Formula & Case & Theory & Remark & Energy of the transition state less that on the clean surface, both relative to the gas [eV] \\
\hline
CH3CH2OH* decomposition to CH3CHOH* and H* on the (0001) face of ruthenium carrying 2.5 acetylacetonate groups per square nanometer & 1.59 nm² cell, acac: acetylacetonate & r2SCAN+rVV10//rev-vdW-DF2 & the same calculation in rev-vdW-DF2 missed its lab check on clean surfaces' barriers; the clean surface's cell may differ in width & 0.18 \\
loss of one Br atom from adsorbed MoBr4 to the Mo(110) surface, leaving MoBr3* and Br*, at a NH precoverage of 10.7 per nm² & supercell area of 1.12 nm² & r2SCAN+rVV10//rev-vdW-DF2 & the same calculation in rev-vdW-DF2 missed its lab check on clean surfaces' barriers; the clean surface's value is doubtful; the top lies below the separated reactants or products & 3.48 \\